DFT results

With r2SCAN on r2SCAN+rVV10 geometries, we obtain for a surface Hf atom (bonded to 6 O and H; 1.6 Å below the adsorbate-free surface's top heavy atom; one of 2 alike) beside intact adsorbed SiH3(NiPr2) on hydroxylated monoclinic HfO2(-111), with 2.3 terminal OH and 2.3 bridging OH per nm² (coverage 0.76 per nm²) a Bader charge of Hf (ground state) of 2.61 e, a Bader charge of Hf (with the core hole, counting its charge) of 2.71 e and a range of the initial-state Hf 4f7/2 shifts over the like atoms (highest less lowest) of 0.05 eV.